DFT results

a 4-atom Cu cluster on monolayer WSe2 (lowest form found, unreacted with the surface) was studied in rev-vdW-DF2 (remark: the same calculation in r2SCAN+rVV10 missed its lab check), where its −E_form per atom of the adsorbed cluster, relative to isolated adatoms (positive = stable) equals 0.95 eV, its ΔE for detaching one adatom to infinite separation on the surface equals 1.53 eV, its per-atom energy with the bulk metal as zero equals 1.63 eV, its binding energy per atom relative to free atoms (positive = bound) equals 1.96 eV and its energy cost of dividing into two surface-bound clusters with 2 and 2 atoms equals 1.28 eV. the (431) twin boundary in β-Sn was studied in DFT-r2SCAN (remark: r2SCAN puts another bulk phase lower; a lower structure may exist), where its shortest Sn-Sn distance equals 2.93 Å. Within DFT-r2SCAN, interstitial O paired with Al substituting for Rh in Rh (Fm-3m) (supercell size: 108 sites) (remark: not checked against measurements; the interaction reaches far, so further shells and periodic images may matter; only an order of magnitude, with no vibrational entropy) is found to have an equilibrium log₁₀[c_pair/(c1 c2)] in dilute solution at 100 °C (c1 and c2 for unpaired atoms, all concentrations per host atom) of 12.2 and an equilibrium log₁₀[c_pair/(c1 c2)] in dilute solution at 400 °C (c1 and c2 for unpaired atoms, all concentrations per host atom) of 7.0. Within PBE0-D3(BJ), the gas-phase reaction [MoEt5]2 → 2 MoEt5 (remark: not checked against measurements; a ground state's spin is unsure; the dimer is a loose pair) is found to have a ΔH_diss at 298 K of 29.8 kJ mol⁻¹ and a ΔS_rxn at 298 K and 1 bar of 192 J/(mol K). The reaction O-H* + HfCp(NMe2)3 → O-Hf(C5H5)(NMe2)2* + HNMe2 (HfCp(NMe2)3 = (cyclopentadienyl)tris(dimethylamido)hafnium) on OH-terminated amorphous Ta2O5 (4.7 OH nm⁻²) (cell footprint 1.27 nm², gas pressure set to 10 Pa) was studied in transition-state theory on r2SCAN+rVV10 (remark: not checked against measurements; an upper limit; one patch of a glass that a learned potential made; the slab has a lower form), where its kB T² d ln k_des/dT for the gaseous product at 250 °C equals 0.83 eV, its log10 of the prefactor of desorption of the gaseous product in s⁻¹ at 250 °C equals 18.8 and its 250 °C desorption rate constant of the gaseous product, as log10(k/s⁻¹) equals 10.7. one palladium atom on an unsupported GaS monolayer with one sulfur vacancy on the upper side was studied in RPBE on r2SCAN+rVV10 geometries (remark: not checked against measurements; from below, a trap on the path costs more to leave), where its energy barrier for penetration through the sheet from above, measured from the landing site equals 2.96 eV and its through-layer migration barrier for an atom landing on the lower face, relative to its landing site equals 0.65 eV. Within RPBE ΔSCF on r2SCAN+rVV10 geometries, a surface Ru atom (bonded to 2 H and 9 Ru; level with the adsorbate-free surface's top heavy atom; one of 2 alike) beside reacted CF2 (turned into CHF2 (with H from the slab, on Ru)) on Ru(0001) slab with H adatoms in threefold fcc sites at full monolayer coverage (adsorbed at an areal density of 0.99/nm²) (remark: its lab check passed, but had no case like this; other products may be lower) is found to have a Ru 3d5/2 BE (vs. EF, one-point calibration to experiment) of 279.73 eV and a Ru 3d5/2 CLS relative to the substrate component of -0.27 eV. Within ωB97M-V//ωB97X-D3(BJ), the gas-phase dissociation Si(iBu)F2⁻ → SiF2⁻ + iBu (remark: not checked against measurements) is found to have a dissociation energy (T = 0 K) of 3.09 eV. Within B3LYP-D4/C-PCM, the first transition state in the aqueous cleavage of the Si-O bond of Si(OH)2F-OSiH3 (a cluster model of SiO2) by water (helped by H2PO4⁻) (3 further explicit waters, etchant at 1 mol/L, associative path; at this point: Si-O forms) is found to have an internuclear distance of the scissile Si–O bond to the leaving group of 1.634 Å, a magnitude of the imaginary frequency ν‡ of 140 cm-1, a d(Si–O) of the forming bond of 2.276 Å and an angle θ between the incipient bond and the bond to the leaving group (LG) of 80 deg. Within HSE06 (partly with r2SCAN force constants) + T-matrix and Boltzmann transport, a Bi substitutional on Mg in MgO (charge +1, defect conc. 1E20 cm-3, w/o free-carrier scattering) (remark: the same calculation in r2SCAN missed its lab check on dopants that give free carriers; the defect's scattering is probably a little low) is found to have a κL (300 K, defect IFC perturbation only) of 40.7 W m-1 K-1. Within B3LYP-D4/C-PCM with 12 explicit outer waters, H2O2 in an aqueous medium (singlet, protonated at O ×2; ligand, in any protonation state: peroxide) is found to have a mean number of solute–H···OH₂ hydrogen bonds to the outer waters of 2 and an average number of solute–outer water hydrogen bonds with the solute as acceptor of 3. Within DFT-PBEsol, a Ti substitutional on Hf in monoclinic HfO2 (P21/c) (zero net charge) is found to have a minimum titanium–oxygen separation r_min of 1.89 Å, a Ti–O stretching force constant for the nearest O atom of 7.2 eV/Å², a d(Ti–O) for the 2nd closest O atom of 1.92 Å, a bond-stretching force constant between titanium and its 2nd closest oxygen atom of 4.4 eV/Å², a d(Ti–O) for the 3rd nearest O atom of 2.02 Å and a spring constant for stretching between titanium and the 3rd closest oxygen atom of 2.7 eV/Å².